DFT results

With r²SCAN+U+rVV10, we obtain for FeSeF7 [C2/c, no. 15] a max. atomic moment of 3.99 μ_B, a saturation magnetization of 0.00 T and an E(lowest non-FM order) − E(FM) of -39 meV per magnetic atom. With r2SCAN, we obtain for Ba3Fe4Pd2As6 [I4/mmm] a max. atomic moment of 2.93 μ_B, a saturation magnetization of 0.00 T, an abs(P(EF)) of 0.00 % and an E(lowest non-FM order) − E(FM) of -265 meV per magnetic atom. Calculations on Y2Mn2O5 [Pnnm, no. 58] with r²SCAN+U yield a max. atomic moment of 4.08 μ_B, a saturation magnetization of 0.00 T and an E(lowest non-FM order) − E(FM) of -49 meV per magnetic atom. With r²SCAN+U, we obtain for orthorhombic La2CoO4 a max. atomic moment of 2.48 μ_B, a saturation magnetization of 0.00 T and an E(lowest non-FM order) − E(FM) of -80 meV per magnetic atom. In the lab, it shows an ordered moment of 2.9 μB (for Co). With r²SCAN+U, we obtain for Ca2TiF6 [Pmmn, no. 59] a max. atomic moment of 1.48 μ_B, a saturation magnetization of 0.00 T and an E(lowest non-FM order) − E(FM) of -1 meV per magnetic atom. With r²SCAN+U, we obtain for CuCoSc2O5 [P3m1, no. 156] (remark: the magnetic order is undecided) a max. atomic moment of 1.73 μ_B and a saturation magnetization of 0.00 T. Calculations on ErRuO4 [P2_1/c, no. 14] with r2SCAN (remark: 4f moments left out) yield a max. atomic moment of 1.36 μ_B, a saturation magnetization of 0.00 T and an E(lowest non-FM order) − E(FM) of -162 meV per magnetic atom. With r²SCAN+rVV10, we obtain for Ni3GeS5 [P2_1, no. 4] a max. atomic moment of 1.35 μ_B, a saturation magnetization of 0.00 T and an E(lowest non-FM order) − E(FM) of -47 meV per magnetic atom. Calculations on Tl2NiGeO5 [P-1, no. 2] with r²SCAN+U yield a max. atomic moment of 1.68 μ_B, a saturation magnetization of 0.00 T and an E(lowest non-FM order) − E(FM) of -1 meV per magnetic atom. With r2SCAN, we obtain for YCoCH [P4_2/mmc, no. 131] a max. atomic moment of 1.06 μ_B, a saturation magnetization of 0.00 T, an abs(P(EF)) of 0.00 % and an E(lowest non-FM order) − E(FM) of -46.8 meV per magnetic atom. With r²SCAN+rVV10, we obtain for Mn2VS3 [Pbcm, no. 57] a max. atomic moment of 4.20 μ_B, a saturation magnetization of 0.00 T and an E(lowest non-FM order) − E(FM) of -244 meV per magnetic atom. With r²SCAN+U, we obtain for Ti2NbO5 [Pmn2_1, no. 31] a max. atomic moment of 0.60 μ_B, a saturation magnetization of 0.00 T and an E(lowest non-FM order) − E(FM) of -57 meV per magnetic atom.